We ran DFT-LDA on L10 NiCu (space group #123) (+1% strain along the [110] axis, no transverse cell relaxation) and found that its average nearest-neighbour interatomic distance is 2.452 Å, its minimum distance from Ni to its nearest neighbors is 2.452 Å and its maximum first-shell Ni–neighbour separation r_max is 2.472 Å.

We ran PBE+D3(BJ) on GeSSe (space group #156) (-2.4% biaxial strain parallel to (0001), zero out-of-plane strain) and found that its average nearest-neighbour interatomic distance is 2.452 Å, its minimum distance from Se to its nearest neighbors is 2.516 Å and its maximum first-shell Se–neighbour separation r_max is 2.516 Å.

When AgCu2Sn (space group P-6m2) (+1.6% biaxial strain in the (0001) plane, other dimensions held) is calculated with r2SCAN meta-GGA, the average nearest-neighbour interatomic distance is 2.560 Å, the minimum distance from Cu to its nearest neighbors is 2.418 Å and the maximum first-shell Cu–neighbour separation r_max is 2.702 Å.

When FeSbO4 (iron antimonate) (space group #22) (+2.4% biaxial strain parallel to (100), zero out-of-plane strain) is calculated with r2SCAN meta-GGA, the average nearest-neighbour interatomic distance is 1.991 Å, the minimum distance from Sb to its nearest neighbors is 1.968 Å and the maximum first-shell Sb–neighbour separation r_max is 2.024 Å.

When a sheet of CaSnO2 (-0.8% biaxial strain in its plane) is calculated with GGA-PBE, the average nearest-neighbour interatomic distance is 2.157 Å, the distance between the outermost atomic planes is 2.020 Å, the minimum distance from Sn to its nearest neighbors is 2.114 Å and the maximum first-shell Sn–neighbour separation r_max is 2.322 Å.

When CoGa2O4 (cobalt gallate) (space group #227) (lattice parameters set to MnGa2O4 values) is calculated with GGA-PBEsol, the average nearest-neighbour interatomic distance is 1.998 Å and the mean distance between the cobalt site and the 4 closest atoms is 1.990 Å.

When SbBN2 (space group #164) (+4.5% strain along the [0001] axis, no transverse cell relaxation) is calculated with rev-vdW-DF2, the average nearest-neighbour interatomic distance is 1.844 Å, the minimum distance from B to its nearest neighbors is 1.652 Å and the maximum first-shell B–neighbour separation r_max is 1.652 Å.

When HfCrO5 (space group #6) (lattice parameters set to HfMoO5 values) is calculated with GGA-PBE (remark: doubtful), the average nearest-neighbour interatomic distance is 1.834 Å and the mean distance between the chromium site and the 6 closest atoms is 1.914 Å.

When PtNi7Ge2Si6 (space group #6) (+2.4% biaxial strain parallel to (010), zero out-of-plane strain) is calculated with GGA-PBEsol, the average nearest-neighbour interatomic distance is 2.325 Å, the minimum distance from Si to its nearest neighbors is 2.265 Å and the maximum first-shell Si–neighbour separation r_max is 2.804 Å.

We ran GGA-PBEsol on LiGaTe2 (lithium gallium telluride) (space group #160) (lattice parameters set to LiAlTe2 values) and found that its average nearest-neighbour interatomic distance is 2.590 Å and its mean distance between the gallium site and the 4 closest atoms is 2.692 Å.

We ran GGA-PBEsol on Ru2C3 (space group P63/mmc) (on the lattice of Ru2B3) and found that its average nearest-neighbour interatomic distance is 1.917 Å and its mean first-shell distance at the C site is 1.893 Å.

We ran DFT-LDA on SnTiO2Se (space group Pmm2) (on the lattice of SnTiO2S) and found that its average nearest-neighbour interatomic distance is 2.123 Å and its mean distance between the selenium site and the 4 closest atoms is 2.610 Å.

When Si7C (space group #12) (+2.25% biaxial strain parallel to (001), zero out-of-plane strain) is calculated with r2SCAN meta-GGA, the average nearest-neighbour interatomic distance is 2.170 Å, the minimum distance from C to its nearest neighbors is 1.978 Å and the maximum first-shell C–neighbour separation r_max is 2.166 Å.

We ran GGA-PBEsol on Li3AsO4 (lithium arsenate) (space group #139) (lattice parameters set to Li3TaO4 values) and found that its average nearest-neighbour interatomic distance is 1.940 Å and its mean distance between the arsenic site and the 6 closest atoms is 1.944 Å.

We ran r2SCAN meta-GGA on Hf2Ti3NbN6 (space group #12) (+2% biaxial strain parallel to (001), zero out-of-plane strain) and found that its average nearest-neighbour interatomic distance is 2.174 Å, its minimum distance from Hf to its nearest neighbors is 2.153 Å and its maximum first-shell Hf–neighbour separation r_max is 2.250 Å.

When CaB3C3 (space group #160) (lattice parameters set to CeB3C3 values) is calculated with GGA-PBEsol, the average nearest-neighbour interatomic distance is 1.653 Å and the mean distance between the calcium site and the 6 closest atoms is 2.583 Å.